Calculated properties

According to r²SCAN, lithium yttrium iron sulfide (Li2Y2FeS5) (Cm) has a ρ of 3.36 g cm⁻³, a ΔE vs. competing phases of 22 meV/atom and a cohesive energy Ec of 4.87 eV atom⁻¹. According to HSE, CsMgCl3·6H2O (C2/c) has a theoretical direct band gap of 6.40 eV. At the r²SCAN level, V2Mo (I4/mmm) shows a total magnetic moment per atom of 0.00 μB/atom. At the r²SCAN level, bismuth indium oxide (BiInO3) (R3c) shows a G of 31 GPa and an elastic modulus of 84 GPa. At the r²SCAN level, strontium manganese oxide (SrMnO2) (Pna21) shows a total magnetic moment per atom of 0.00 μB/atom. At the r²SCAN level, cobalt aluminum boride (CoAlB) (Imma) (spin polarisation off) shows a ρ of 5.13 g cm⁻³, a cohesive energy Ec of 5.04 eV atom⁻¹ and a density of states at the Fermi level of 0.285 per eV per atom. According to r²SCAN+rVV10, GaSnNO4 (Pmn21) has a theoretical VBM–CBM gap of 0.84 eV. According to the learned potential PET-OMATPES, at its own relaxed structure and not DFT's, magnesium nickel arsenide (MgNiAs) (P63mc) has a MLIP-relaxed volume of 15.03 Å3/atom, a formation energy from a machine learning potential at its own optimized geometries of -0.438 eV atom⁻¹ and an energy relative to competing phases from a machine-learning potential at its own optimized geometries of 89 meV/atom.